First-principles data

formula, space group, system, method, off-diagonal share of the phonon thermal conductivity at 300 K from r2SCAN Boltzmann transport with one atomic species assigned a different mass [%], "Γ_4ph/Γ_total of heat-carrying phonons at 300 K (r2SCAN, BTE, mass of one element changed) [%]", "κ-weighted median phonon MFP at 300 K with mass substitution on one element (Boltzmann transport, r2SCAN meta-GGA) [nm]", r2SCAN phonon thermal conductivity in the a direction at 300 K from Boltzmann transport theory with one element's mass artificially altered [W/(m·K)], phonon thermal conductivity along the b axis at T = 300 K from r²SCAN Boltzmann transport calculations with the mass of one atomic species modified [W/(m·K)], "κ_L along c at 300 K (r2SCAN BTE, mass of one atomic species changed) [W/(m·K)]"
Al2SiS, No. 122, "temperature: 300, mass of: S, mass: 8.0", "Boltzmann equation in r2SCAN, with S's mass set to 8", 0.75, 8.2, 225.9, 28.42, 28.42, 28.98
YBiO3, No. 161, "temperature: 300, mass of: Y, mass: 45.0", "Boltzmann equation in r2SCAN, with Y's mass set to 45", 12.80, 14.0, 36.1, 3.33, 3.33, 3.47
MgCd2Te3, No. 44, "temperature: 300, mass of: Cd, mass: 200.6", "Boltzmann equation in r2SCAN+rVV10, with Cd's mass set to 200.6", 1.83, 22.7, 173.6, 2.78, 3.55, 3.28
Ga2CS, I-42d, "temperature: 300, mass of: S, mass: 82.9", "Boltzmann equation in r2SCAN, with S's mass set to 82.9", 0.62, 7.8, 123.4, 25.84, 25.84, 30.14
AlSiTe, R-3m, "temperature: 300, mass of: Al, mass: 127.6", "Boltzmann equation in r2SCAN+rVV10, with Al's mass set to 127.6", 0.27, 20.1, 175.8, 31.41, 31.41, 2.01
YAB (YAl3(BO3)4), R32, "temperature: 300, grain: 20, mass of: Al, mass: 69.7", "Boltzmann equation in r2SCAN, with Al's mass set to 69.7", 4.41, 9.2, 33.9, 8.70, 8.70, 11.29
chalcopyrite CuAlSe2, I-42d, "temperature: 300, mass of: Al, mass: 69.7", "Boltzmann equation in r2SCAN, with Al's mass set to 69.7", 1.66, 16.7, 268.3, 6.80, 6.80, 7.67
KAuSe, No. 63, "temperature: 300, mass of: Au, mass: 64.0", "Boltzmann equation in r2SCAN, with Au's mass set to 64", 13.68, 31.5, 5.1, 1.40, 0.50, 0.58
ZnAl2Se4, I-4, "temperature: 300, grain: 20, mass of: Zn, mass: 112.4", "Boltzmann equation in r2SCAN, with Zn's mass set to 112.4", 1.00, 7.0, 136.7, 7.30, 7.30, 8.21
HfZrO4, No. 14, "temperature: 300, mass of: Zr, mass: 178.5", "Boltzmann equation in r2SCAN, with Zr's mass set to 178.5", 3.07, 6.5, 31.5, 17.16, 15.05, 17.47
Ag2CdGeTe4, No. 82, "temperature: 300, mass of: Cd, mass: 280.0", "Boltzmann equation in r2SCAN, with Cd's mass set to 280", 8.22, 25.9, 80.4, 0.93, 0.93, 0.96
La(CN2)Br, No. 11, "temperature: 300, mass of: N, mass: 56.0", "Boltzmann equation in r2SCAN, with N's mass set to 56", 4.97, 13.6, 11.6, 3.62, 3.63, 2.65
YIn3N4, No. 8, "temperature: 300, mass of: N, mass: 23.1", "Boltzmann equation in r2SCAN, with N's mass set to 23.1", 0.00, 7.0, 108.2, 40.98, 48.32, 36.38
half-Heusler ZrNiSn, F-43m, "temperature: 300, mass of: Zr, mass: 47.9", "Boltzmann equation in r2SCAN+rVV10, with Zr's mass set to 47.9", 0.43, 3.3, 97.1, 20.84, 20.84, 20.84
La2ReO5, No. 87, "temperature: 300, mass of: La, mass: 300.0", "Boltzmann equation in r2SCAN, with La's mass set to 300", 5.92, 5.2, 105.7, 5.95, 5.95, 5.74
GaAl4Sb5, I-4, "temperature: 300, mass of: Ga, mass: 27.0", "Boltzmann equation in r2SCAN, with Ga's mass set to 27", 0.29, 21.6, 310.4, 51.38, 51.38, 50.08